Computed values

Compound & lab value & Method & Remark & n-type barrier height [eV] & p-type barrier height [eV] \\
\hline
Fd-3m LiZn(111) on P-3m1 HfS2(0001) & - & r²SCAN+rVV10 with HSE06 band edges & this method failed a lab check: a barrier's change between two metals on one substrate & 0.223 & 1.62 \\
NiB(110) (Cmcm) on an YScO3(001) (Pnma) substrate & - & r²SCAN+rVV10 with HSE06 band edges & this method failed a lab check: a barrier's change between two metals on one substrate & 4.28 & 2.02 \\
Mo(110) (Im-3m) on a MgF2(100) (P42/mnm) substrate & - & r²SCAN+rVV10 with HSE06 band edges & this method failed a lab check: a barrier's change between two metals on one substrate & 2.79 & 6.84 \\
TiSi on GaAs(001) & - & r²SCAN with HSE06 band edges & this method failed a lab check: a barrier's change between two contacts on one III–V crystal; this method failed a lab check: a barrier's change between two nitrides or other such compounds on Si or Ge & 0.615 & 0.610 \\
AuSn4(001) (Ccce) on a SrH2(001) (Pnma) substrate & - & r²SCAN+rVV10 with HSE06 band edges & this method failed a lab check: a barrier's change between two metals on one substrate & 1.63 & 2.58 \\
Pt2Si(101) (I4/mmm) on a TeO2(100) (P41212) substrate & - & r²SCAN+rVV10 with HSE06 band edges & this method failed a lab check: a barrier's change between two metals on one substrate & 1.87 & 2.25 \\
Ca(100) (Fm-3m) on a LiBr(100) (Fm-3m) substrate & - & r²SCAN+rVV10 with HSE06 band edges & this method failed a lab check: a barrier's change between two metals on one substrate & 1.39 & 4.75 \\
BiOI monolayer contacted by Cu(100) & - & r²SCAN+rVV10 with HSE06 band edges & this method failed a lab check: a barrier's change between two contacts, against spectra & -0.542 & 2.60 \\
monolayer MoSSe (S side down) on Mo(110) & - & r²SCAN+rVV10 with HSE06 band edges & this method failed a lab check: a barrier's change between two contacts, against spectra & 0.667 & 1.28 \\
Re(10-10) (P63/mmc) on a La2O2Te(103) (I4/mmm) substrate & - & r²SCAN+rVV10 with HSE06 band edges & this method failed a lab check: a barrier's change between two metals on one substrate & 1.24 & 1.38 \\
PtS2 monolayer contacted by Cd(10-10) & - & r²SCAN+rVV10 with HSE06 band edges & this method failed a lab check: a barrier's change between two contacts, against spectra & 0.741 & 1.91 \\
MoSi2/Ge(111) contact & - & r²SCAN with HSE06 band edges & - & 0.723 & -0.0702 \\
Fm-3m TaC(100) on P21/c As2S3(010) & - & r²SCAN+rVV10 with HSE06 band edges & this method failed a lab check: a barrier's change between two metals on one substrate & 0.772 & 1.93 \\
Fm-3m CoSi2(111) on Pnma InSbS3(001) & - & r²SCAN+rVV10 with HSE06 band edges & this method failed a lab check: a barrier's change between two metals on one substrate & 0.797 & 1.35 \\
Pb(111) (Fm-3m) on a KYS2(0001) (R-3m) substrate, fit 2 & - & r²SCAN+rVV10 with HSE06 band edges & this method failed a lab check: a barrier's change between two metals on one substrate & 2.88 & 0.371 \\
P63/mmc Zr(0001) on Pnma SrCaSi(001) & - & r²SCAN+rVV10 with HSE06 band edges & this method failed a lab check: a barrier's change between two metals on one substrate & 0.363 & 0.479 \\
TaN(100) (Fm-3m) on a Cu2GeSe3(010) (Cc) substrate & - & r²SCAN+rVV10 with HSE06 band edges & this method failed a lab check: a barrier's change between two metals on one substrate & 0.0279 & 0.455 \\
Mo(100) (Im-3m) on a CuGaSe2(110) (I-42d) substrate, fit 3 & - & r²SCAN+rVV10 with HSE06 band edges & this method failed a lab check: a barrier's change between two metals on one substrate & 0.459 & 0.905 \\
P63/mmc Ti2AlN(0001) on F-43m ZnSe(111)A & - & r²SCAN+rVV10 with HSE06 band edges & this method failed a lab check: a barrier's change between two metals on one substrate & 0.148 & 2.19 \\
Pt(111) (Fm-3m) on a Ba2TiO4(001) (P21/c) substrate & - & r²SCAN+rVV10 with HSE06 band edges & this method failed a lab check: a barrier's change between two metals on one substrate & 3.92 & 1.85 \\
Au(110) (Fm-3m) on a K2S3(100) (Cmc21) substrate, fit 2 & - & r²SCAN+rVV10 with HSE06 band edges & this method failed a lab check: a barrier's change between two metals on one substrate & 1.12 & 1.25 \\
monolayer InSe on Rh(110) & - & r²SCAN+rVV10 with HSE06 band edges & the sheet didn't stay whole; this method failed a lab check: a barrier's change between two contacts, against spectra & 0.783 & 1.63 \\
C2/m Ta2Te3(20-1) on P-4m2 AlInAs2(100) [zincblende (110)] & - & r²SCAN+rVV10 with HSE06 band edges & this method failed a lab check: a barrier's change between two metals on one substrate & 0.955 & 0.443 \\
Pt(100) (Fm-3m) on a ZnO(10-10) (P63mc) substrate & Pt on ZnO: Schottky barrier for electrons 0.75 eV (300 K, n-type, highest reported value) & r²SCAN+rVV10 with HSE06 band edges & this method failed a lab check: a barrier's change between two metals on one substrate & 0.640 & 1.88 \\